DFT results

crystal, case, functional, remark, result
"amorphous Al2O3 with 7.2 OH per nm², carrying the product of O-H* + Ru(C6H6)(chd) → O-Ru(C6H6)(chd·H)*", "reaction Ru(C6H6)(chd·H)* + H2 → Ru(chd·H)(H2)* + C6H6 (with the co-reactant's H-H bond parted), 1.11 nm² cell", rev-vdW-DF2//r2SCAN+rVV10, not checked against measurements; a higher saddle may lie on the way; a lower path may exist; one patch of a glass that a learned potential made; the slab has a lower form, activation barrier (from the adsorbed state) 1.00 eV; transition-state energy (relative to the separated reactants) 0.89 eV
"chlorinated m-HfO2(-111) (2.3 terminal Cl/nm², 6.9 bridging Cl/nm²)", "reaction Cl* + Hf(MeCp)2Me(OMe) → OMe* + Hf(MeCp)2MeCl (Hf(MeCp)2Me(OMe) = methoxo(methyl)bis(methylcyclopentadienyl)hafnium), slab cell with a surface area of 1.31 nm²", optB88-vdW//r2SCAN+rVV10, r2SCAN+rVV10 missed its lab check on barriers; includes the strain of a crowded layer, activation barrier (from the adsorbed state) 1.76 eV; transition-state energy (relative to the separated reactants) 0.81 eV
"amorphous SiO2 with 4.1 OH per nm², carrying the product of O-H* + Ru(acac)2(CO)2 → O-Ru(acac)(CO)2* + Hacac", "reaction Ru(acac)(CO)2* + H2 → RuH(CO)2* + Hacac, slab cell with a surface area of 1.45 nm²", r2SCAN+rVV10, not checked against measurements; one patch of a glass that a learned potential made; the precursor's own reaction is doubtful; the slab has a lower form, "activation barrier (from the adsorbed state) 0.85 eV; transition-state energy (relative to the separated reactants) 0.06 eV; reaction energy (from the separated reactants to the adsorbed products) -0.96 eV; reaction energy (from the separated reactants to the separated products) 0.61 eV; reaction energy (from the separated reactants to the separated products, with the surface annealed) 0.45 eV; desorption energy of the gaseous product 1.58 eV"
Si(100)-(2×1) with Cl-Si-Si-Cl surface dimers (one Cl per dimer atom), "reaction Cl* + Hf(MeCp)2Me(OMe) → Me* + Hf(MeCp)2Cl(OMe) (Hf(MeCp)2Me(OMe) = methoxo(methyl)bis(methylcyclopentadienyl)hafnium), slab cell with a surface area of 1.18 nm²", r2SCAN+rVV10, this method missed its lab check on barriers; a lower path may exist; the saddle covers only part of the step, activation barrier (from the adsorbed state) 0.69 eV; transition-state energy (relative to the separated reactants) 0.06 eV
bare (001) face of TiSi2 in the C54 structure (Strukturbericht notation), "reaction Hf(MeCp)2Me(OMe) → Hf(MeCp)2(OMe)* + Me* (Hf(MeCp)2Me(OMe) = methoxo(methyl)bis(methylcyclopentadienyl)hafnium), slab cell with a surface area of 1.57 nm²", RPBE//r2SCAN+rVV10, "r2SCAN+rVV10 missed its lab check on barriers; a lower, reacted state exists; the saddle may be that of another motion; the slab has a lower form", activation barrier (from the adsorbed state) 0.47 eV
clean (100) surface of TiN, "reaction 2 C8H17S* → C16H34S* + S* at a full inhibitor layer of 1-octanethiol (bound by OctSH → C8H17S* + ½ H2; 5.6 per nm²), slab cell with a surface area of 1.78 nm²", r2SCAN+rVV10, this method missed its lab check on layers' densities and losses; a higher saddle may lie on the way, activation barrier 1.98 eV
"O-precovered W(110) (θ = 0.5 ML, threefold hollows, 2×1 structure)", "reaction MoOCl4 → MoOCl3* + Cl*, slab cell with a surface area of 1.13 nm²", rev-vdW-DF2//r2SCAN+rVV10, r2SCAN+rVV10 missed its lab check on barriers; a structure isn't fully relaxed; includes a rearrangement of the surface, activation barrier (from the adsorbed state) 0.03 eV
clean Ru(0001), "reaction Ir(MeCp)(chd) → Ir(MeCp)* + chd* (Ir(MeCp)(chd) = (1,3-cyclohexadiene)(methylcyclopentadienyl)iridium), slab cell with a surface area of 1.01 nm²", optB88-vdW//r2SCAN+rVV10, r2SCAN+rVV10 missed its lab check on barriers; crowded by its periodic images; the adsorbed molecule has a nearly broken bond; the saddle covers only part of the step, activation barrier (from the adsorbed state) 1.07 eV